First-principles data

| compound | symmetry | experimental value | method | formation energy per atom [eV/atom] |
|---|---|---|---|---|
| K3Sb2I7Br2 | C2 | - | r2SCAN | -0.96 |
| HBO2 | Pmn21 | HBO2 (III, orthorhombic, Pnma): formation enthalpy -790.86 kJ/mol, or -2.0492 eV/atom (298 K, alternative value) | HSE06 | -1.81 |
| ordered NBr0.5Cl0.5 | Imma | - | r²SCAN+D4 | -0.05 |
| NO3Cl | P21 | - | vdW-DF3-opt2 | -0.23 |